DFT results

PBEsol ΔSCF on r2SCAN geometries run on amorphous HfO2 between Ti3AlC(001) electrodes, O atom (bonded to 1 Ti at 1.95 Å and 3 Hf at 2.03 to 2.70 Å; 2.8 Å from the defect's centre; 1.9 Å into the amorphous HfO2 from the electrode's outer plane) at interstitial N (0.3 Å outside the electrode's outer plane) in a stack (remark: atoms' shifts narrowly missed their lab check; one small model of the interface; the stack's own moments are left out; the oxide's binding energies are probably too high) finished: core-level O 1s binding energy (from the Fermi level, calibrated to one measured line) = 531.25 eV